DFT results

When diffusion of the pair of substitutional Pd and a vacancy on Ni sites in bulk CsCl-type NiAl is calculated with RPBE (remark: not checked against measurements), the migration energy barrier is 2.33 eV. We ran DFT-PBEsol on the Si vacancy on Si/Ti-terminated C54 TiSi2(100) (truncated-bulk surface, axes chosen with a < b < c) (remark: the same calculation in r2SCAN missed its lab check on pure metals' adatoms; its lowest form is Si vacancy plus Si on Ti's site plus Ti on Si's site; a lower path may exist; may depend on the cell's size; may not be converged with the cell's size; this ideal face wouldn't be stable in equilibrium) and found that its barrier height for migration along the [0-11] direction is 1.27 eV, its diffusion barrier along [0-11] measured from the lowest-energy metastable state on the pathway is 0.84 eV and its E‡ for migration parallel to [0-11], relative to the unreconstructed defect configuration is 0.94 eV. We ran optB86b-vdW on r2SCAN geometries on vacancy-assisted zirconium migration in cubic columbium carbide (Fm-3m, #225) (on the Nb sublattice, in a pair with one Nb vacancy) (remark: not checked against measurements; activation energies built on it missed their lab check) and found that its migration energy for three-dimensional diffusion is 5.11 eV and its highest saddle-point energy for solute jumps, relative to the most stable solute–vacancy pair is 5.05 eV. We ran RPBE on r2SCAN geometries on Ta migration by the interstitial mechanism in MoC (P-6m2) (remark: not checked against measurements; a lower path may be missing) and found that its barrier to migration parallel to the (001) plane is 3.96 eV, its upper bound on the barrier to 3D long-range migration, E_m is 4.12 eV, its solution energy at the highest saddle point, relative to bulk Ta is 12.09 eV and its direct interstitial hopping barrier (no intermediate substitutional configuration) is 3.53 eV. When vacancy-assisted cadmium migration in tetragonal N2 Ta1 Ti1 (I41/amd, #141) (ordered-alloy cell, substitutional defect at N as a complex with a N monovacancy) is calculated with DFT-r2SCAN (remark: not checked against measurements; activation energies built on it missed their lab check), the energy barrier for migration parallel to [010] is 2.45 eV, the upper bound on the barrier to 3D long-range migration, E_m is 2.53 eV and the highest saddle-point energy for solute jumps, relative to the most stable solute–vacancy pair is 1.57 eV. When vacancy-assisted nickel migration in cubic Al1 Os1 (Pm-3m, #221) (on the Os sublattice, in a pair with one Os vacancy) is calculated with RPBE on r2SCAN geometries (remark: not checked against measurements; an upper bound; activation energies built on it missed their lab check), the migration energy for three-dimensional diffusion is 2.87 eV and the highest saddle-point energy for solute jumps, relative to the most stable solute–vacancy pair is 2.09 eV. When Cd migration by the vacancy mechanism in MoP (P-6m2) (on Mo's site, paired with a vacancy of Mo) is calculated with RPBE on r2SCAN geometries (remark: not checked against measurements; a structure wasn't relaxed in its final electronic state; a saddle isn't fully relaxed; activation energies built on it missed their lab check), the barrier to migration parallel to the (001) plane is 3.76 eV, the upper bound on the barrier to 3D long-range migration, E_m is 5.26 eV and the highest saddle-point energy for solute jumps, relative to the most stable solute–vacancy pair is 0.54 eV. We ran DFT-PBEsol on diffusion of the Al_Si-v_Si complex in zinc-blende carborundum (path: the lowest for long-range travel, charge -1) (remark: a change of spin could lower the barrier; the pair may not be bound; not checked against measurements) and found that its E_m is 5.62 eV, its pressure derivative of the migration barrier, dE_m/dP is 10.7 Å³, its rate of change of the diffusion barrier with equibiaxial tensile strain in the (001) plane, lowest value over orientations is -331 meV/%, its dE_m/dε for in-plane biaxial strain, (001) plane (ε > 0 in tension, max. over orientations) is 70 meV/%, its minimum strain derivative of the migration barrier over orientations, uniaxial stress along [110] (tensile strain positive) is -177 meV/% and its max. dE_m/dε over orientations (uniaxial stress ∥ [110], tensile ε > 0) is 82 meV/%.